Task: estimate the hybrid DFT (HSE06) result for CsSnCl2Br [Cm].
Answer: transverse speed of sound in a polycrystal 0.945 km/s and elastic Debye temperature 91.91 K

Task: estimate the DFT (PBEsol) result for CoPt3Ni4 [P4/mmm].
Answer: transverse speed of sound in a polycrystal 2.650 km/s and elastic Debye temperature 382.6 K